According to HSE06 on r²SCAN geometries, an interstitial Y atom in organosilicate glass (SiCOH) with one methyl per three Si atoms (q = +1, mean over supercells) (remark: not checked against measurements; the glass is a bond-switching model; a lower path may be missing; a saddle is unconfirmed) has an energy barrier to migrate 10 Å from the most stable site of 3.64 eV.

At the optB88-vdW on rev-vdW-DF2 geometries level, an ordered monolayer of the carboxylic acid C13H26O2 (R-COOH → RCOO* + H*, R = dodecyl, H* on a surface anion) on bare GaN(10-10) (remark: this kind of calculation missed its lab check) shows a grafting density σ with minimum energy per molecule (σ = 2.43, 3.04 or 4.06) of 3.04 molecules/nm².

At the ωB97M-V/SMD//B3LYP-D4 level, Si-Ge bond breaking by OH⁻(aq) in SiGe modeled as a Si(OH)F2-GeH3 cluster (3 extra explicit H2O, [etchant] = 1 M, associative pathway) (remark: this method missed its lab check) shows a ΔG(separated reactants → reactant complex) at 25 °C of -32.2 kJ mol⁻¹, a G_rel of the 1st TS (Si–O formation with 2-fold H transfer, 25 °C, separated reactants as reference) of 17.3 kJ mol⁻¹, a relative Gibbs energy of intermediate 1 (adduct, 25 °C, separated reactants = 0) of -53.2 kJ mol⁻¹, a free energy of the second transition state (Si–Ge bond breaking) relative to the isolated reactants at 25 °C of -23.4 kJ mol⁻¹, a relative Gibbs energy ΔG of INT2 (bond cleaved, incoming group bound to the central atom, 25 °C, separated reactants as zero) of -49.1 kJ mol⁻¹ and a Gibbs free energy change at 25 °C from the isolated reactants to the third transition state (transfer of hydrogen) of -42.9 kJ mol⁻¹.

At the HSE level, Co on Si's site in zinc-blende GeSi (space group F-43m) (ordered model, neutral, 1 unpaired electron) (remark: rough, as its electronic state depends on the k-points) shows a shortest Co–Ge interatomic distance of 2.38 Å, a bond-stretching force constant k between Co and its nearest Ge neighbor of 6.9 eV/Å², a Co–Ge distance (2nd to 4th nearest Ge atoms) of 2.40 Å and a Co–Ge stretching force constant for the 2nd to 4th nearest Ge atoms of 5.1 eV/Å².